DFT results

formula  system  theory  remark  segregation energy ΔE_seg from a bulk Ru substitutional site (negative if bound) [eV]
Hf at the (11-21)[1-100] symmetric tilt grain boundary in hcp Ru  substituting for Ru 3.2 Å from the boundary plane, one solute atom per 0.84 nm²  r2SCAN meta-GGA  this method missed its lab check  -0.07